| compound | symmetry | case | functional | result |
|---|---|---|---|---|
| AsSb3 | Cm | -1% biaxial strain in the (100) plane | rVV10 | first-shell As bond distance (max.) 2.777 Å |
| ordered GaAs0.8Sb0.2 | No. 44 | +1% isotropic strain within the (010) plane | DFT-PBEsol | first-shell As bond distance (max.) 2.492 Å; strain component in the direction normal to (010) -0.487 % |
| InGaPAs | No. 25 | under uniaxial strain of +2.4% in the [010] direction | DFT-PBE | first-shell As bond distance (max.) 2.637 Å; average Poisson strain -0.545 % |
| ordered TaAs0.5P0.5 | No. 44 | -0.75% isotropic strain within the (001) plane | DFT-PBE | first-shell As bond distance (max.) 2.621 Å; strain component in the direction normal to (001) 0.740 % |
| InGa2AlAs4 | No. 6 | under uniaxial strain of +1.6% in the [010] direction | DFT-PBEsol | first-shell As bond distance (max.) 2.621 Å; average Poisson strain -0.404 % |
| In3AsSb2 | No. 44 | pressure: 4 GPa | DFT-PBEsol | first-shell As bond distance (max.) 2.612 Å; volume change -6.992 % |
| MnAs | Pnma | -0.5% biaxial strain in the (001) plane | DFT-PBEsol | first-shell As bond distance (max.) 2.535 Å; strain component in the direction normal to (001) 0.419 % |
| Al4AsPSb2 | No. 6 | pressure: 1.5 GPa | DFT-PBE | first-shell As bond distance (max.) 2.495 Å; volume change -2.355 % |
| AsPN2Cl4 | No. 8 | under uniaxial strain of +1.5% in the [010] direction | PBE+D3(BJ) | first-shell As bond distance (max.) 1.753 Å; average Poisson strain -0.007 % |
| Ti2P2As3I3 | No. 8 | under uniaxial strain of -1.5% in the [010] direction | PBE+D3(BJ) | first-shell As bond distance (max.) 2.796 Å; average Poisson strain 0.511 % |
| ordered Ga0.25Al0.75As | No. 10 | -1% isotropic strain within the (100) plane | DFT-PBE | first-shell As bond distance (max.) 2.703 Å; strain component in the direction normal to (100) 0.864 % |
| Y2GaIn2As | No. 38 | pressure: 1.5 GPa | DFT-PBE | first-shell As bond distance (max.) 3.230 Å; volume change -2.276 % |